| Formula | Symmetry | Case | Method | Remark | Substitutional energy [eV] |
|---|---|---|---|---|---|
| AlF3 | Cmcm | Cd substituting for Al (site 1 of 2), 1 in 6 | GGA-PBE | - | 8.96 |
| ordered Sn0.25Si0.25Ge0.5 | R3m | aluminum dopant on a silicon site, 1-in-7 replacement | optB86b-vdW | doubtful: it includes the strain energy of another functional's geometry | -0.34 |
| Ag2Ga | P-62m | Sn substituting for Ga (site 1 of 2), 1 in 9 | PET-MAD-S 1.6 (machine-learned potential) | - | 0.34 |
| ordered Hg0.5Zn0.5Se0.5Te0.5 | R3m | copper dopant on a mercury site, 1-in-7 replacement | GGA-PBEsol | doubtful | 0.49 |
| PbSnSe2 | R-3m | gallium dopant on a tin site, 1-in-7 replacement | MACE-MPA-0 (machine-learned potential) | - | 0.34 |
| cubic gallium nitride | - | selenium dopant on a nitrogen site, 1-in-16 replacement | TPSS | doubtful: it includes the strain energy of another functional's geometry | 2.63 |
| cubic BaF2 | Fm-3m | La substituting for Ba, 1 in 8 | GGA-PBEsol | doubtful | 1.18 |
| Re2MoO9 | Cmmm | bromine dopant on an oxygen site (site 3 of 4), 1-in-18 replacement | GGA-PBE | doubtful | 5.44 |
| Hf2ZrS3Se3 | P3m1 | chlorine dopant on a sulfur site (site 3 of 3), 1-in-12 replacement | PET-OMat-S+D3(BJ) (machine-learned potential) | - | -0.24 |
| ordered SbTe0.5Se0.5 | P3m1 | chlorine dopant on a tellurium site (site 2 of 3), 1-in-9 replacement | PBE+D3(BJ) | doubtful | -0.13 |
| HfZrGe2O8 | I-4m2 | In substituting for Ge (site 1 of 2), 1 in 6 | GGA-PBEsol | - | 4.19 |
| Pb6S5Se | P2/m | germanium dopant on a lead site (site 1 of 4), 1-in-12 replacement | PET-OMAD-S (machine-learned potential) | - | 0.76 |
| Ti3AlC2 | P63/mmc | Si substituting for C, 1 in 16 | RPBE | doubtful: it includes the strain energy of another functional's geometry | 3.55 |
| ordered GaSe0.5S0.5 | P3m1 | tellurium dopant on a sulfur site (site 1 of 2), 1-in-8 replacement | PET-MAD-S 1.6+D3(BJ) (machine-learned potential) | - | 0.94 |
| Zn2SSe | P-4m2 | Cl substituting for S, 1 in 8 | PET-OMAD-S (machine-learned potential) | - | 0.64 |
| GaBSb2 | R3m | silicon dopant on an antimony site (next to 3 B and 1 Ga), 1-in-14 replacement | GGA-PBEsol | - | -0.13 |